{"compound": "orthorhombic molybdenum mononitride", "space_group": "Pnma, #62", "system": "P bound to the N vacancy, 6 Mo and 6 N around the phosphorus atom", "method": "RPBE on rescaled r2SCAN geometries", "remark": "not checked against measurements; the small cell strains the interstitial, raising its energy", "ZPE-uncorrected E_bind(P_i–vacancy) with attraction taken as positive [eV]": 3.89, "vacancy trap binding energy for the phosphorus interstitial (attraction positive, r2SCAN ZPVE included) [eV]": 3.89}